DFT results

Calculations on an In atom (neighbours O at 2.01, 2.11, 2.15, 2.19 and 2.37 Å; nearest metal Ga at 3.00 Å; 2.38 Å from the defect) at an O vacancy (charge +2; the missing O was bonded to 1 In, 1 Ga and 2 Zn; nearest metals Ga at 2.2 Å, In at 2.4 Å, Zn at 2.7 Å, Zn at 2.9 Å and Ga at 3.3 Å) in amorphous InGaZnO4 (cooled at 270 K/ps) with HSE06 on r2SCAN geometries (remark: such values missed their lab check, which had only other elements; a learned potential made the glass; the sign means little, as η is near 1) yield a quadrupole coupling C_Q of ¹¹⁵In of 389 MHz and a field-gradient asymmetry η of 0.99.